| Formula | Space group | Functional | Remark | Result |
|---|---|---|---|---|
| GaMgAg2S4 | No. 82 | DFT-r2SCAN | - | E_f -0.67 eV/atom |
| NpTh2K3N6 | No. 12 | DFT-r2SCAN | - | Np 6d electron count per atom (filled states) 1.9; Np 6d-band center vs. VBM (occupied states) -2.72 eV; Np 5f electron count per atom (filled states) 3.7; Np 5f-band center vs. VBM (occupied states) -1.50 eV; N 2p electron count per atom (filled states) 3.9; N 2p-band center vs. VBM (occupied states) -1.78 eV |
| AlZrSc | No. 107 | DFT-r2SCAN | - | Fermi-level DOS projected onto Sc 3d orbitals (per eV per Sc atom) 0.81; Fermi-level DOS projected onto Zr 4d orbitals (per eV per Zr atom) 0.83; Fermi-level DOS projected onto Al 3p orbitals (per eV per Al atom) 0.29 |
| Ta2Ba2O7 | No. 74 | DFT-r2SCAN | - | conduction-band effective mass 0.76 m0 |
| K2Ca6Si4O15 | P2/c | DFT-HSE06 | - | calculated band gap E_g 6.66 eV |
| Fe2B7 | No. 55 | DFT-r2SCAN | - | largest spin magnetic moment in an atom-centered sphere 1.25 Bohr magnetons; mean spin-splitting energy over the uppermost 1 eV of the occupied bands 0.012 eV; splitting between spin-up and spin-down bands averaged over the bottom 1 eV of empty states 0.012 eV; largest transport spin polarization 10 % |
| Mg2LaBa | No. 123 | DFT-r2SCAN | - | second-order elastic constant C11 31.0 GPa; second-order elastic constant C12 19.6 GPa; second-order elastic constant C13 18.3 GPa; second-order elastic constant C44 22.3 GPa; second-order elastic constant C66 27.2 GPa |
| CsPbScTe3 | P21/m | r2SCAN+rVV10 | - | calculated E_g^dir (with SOC) 0.65 eV |
| SnIn12Mg7 | No. 148 | DFT-r2SCAN | - | Mg–In nearest-neighbor distance 2.97 Å; Mg–Sn nearest-neighbor distance 3.06 Å |
| PtLa2 | No. 62 | DFT-r2SCAN | - | density of states at the Fermi level 1.01 per eV per atom |
| Sc6Ag2CO | Fm-3m | DFT-r2SCAN | - | C_abs/V of a small sphere in water (400–700 nm) 17 μm²/μm³; C_abs/V of a small sphere in water (700–1350 nm) 6.7 μm²/μm³ |
| Ga2Ni6Dy3 | No. 229 | DFT-r2SCAN | metallic, and in good metals electrons carry most of the heat | B/G 1.95; speed of longitudinal sound waves 4.46 km s⁻¹; shear wave velocity 2.46 km s⁻¹; average acoustic velocity 2.74 km s⁻¹; Debye temperature T_D 326 K; minimum lattice thermal conductivity 0.84 W/m·K |
| NiCaSrF6 | No. 163 | r2SCAN+U shifted to the HSE06 gap | - | long-wavelength index of refraction 1.45; high-frequency dielectric constant ε_∞ 2.09; index of refraction n for 589 nm light 1.45; long-wavelength birefringence 0.015; birefringence at 589 nm 0.016; V-number 87 |
| Hf6MnFe5 | Immm | DFT-r2SCAN | - | spectral reflectance R(λ) at 450 nm 52 %; spectral reflectance R(λ) at 550 nm 51 %; spectral reflectance R(λ) at 633 nm 54 %; spectral reflectance R(λ) at 650 nm 53 % |
| Mn2BaRb3F9 | No. 164 | r2SCAN+U | - | m_e* (DOS) 0.56 m0; N_c at 300 K 1.1e+19 cm^-3; splitting between the lowest CB and the next like-spin CB 1.65 eV; effective hole mass for density of states calculations 30 m0; effective density of states in the valence band at 300 K 4.2e+21 cm^-3; separation of the two highest valence bands in the VBM spin channel 0.00 eV |
| Ga2Rh3Mo | No. 123 | DFT-r2SCAN | - | bulk modulus K 240 GPa |
| C4H6N10 | No. 14 | r2SCAN+rVV10 | - | effective electron mass at 4° to the a* axis 3.5 m0; electron effective mass along [010] 9.1 m0; electron effective mass at 4° from the c axis 20 m0 |
| Bi2O2S | C2/c | DFT-r2SCAN | - | m_e* (DOS) 1.4 m0; N_c at 300 K 4.1e+19 cm^-3; energy separation to the next conduction band 0.48 eV; hole effective mass 1.2 m0; effective hole mass for density of states calculations 2.7 m0; effective density of states in the valence band at 300 K 1.1e+20 cm^-3 |
| Hg2CsCl5 | No. 11 | r2SCAN+rVV10 | - | calculated band gap E_g 2.84 eV |
| Zr3IrAl3Si2 | P-62m | DFT-r2SCAN | - | V_zz(Zr) 4.34 ×10²¹ V/m²; η of the EFG at Zr 0.49; modulus of the zirconium nuclear quadrupole coupling e²Qq/h 18.5 MHz; highest zero-field quadrupole resonance frequency of the Zr nuclei 5.31 MHz; V_zz(Al) -2.20 ×10²¹ V/m²; η of the EFG at Al 0.60 |
| UAc2CeO8 | No. 10 | DFT-r2SCAN | - | calculated band gap E_g 1.81 eV |
| IrCaSi2 | No. 63 | DFT-r2SCAN | - | E_f -0.74 eV/atom |
| NbTi3Hf4 | No. 25 | DFT-r2SCAN | - | hyperbolic window width 0.00 eV; mean imaginary part of the interband dielectric function from 800 to 2500 nm 43 |
| RhEuSiN | No. 129 | r2SCAN+U | - | average spin moment m_s per Eu site including the moments it induces 6.98 Bohr magnetons |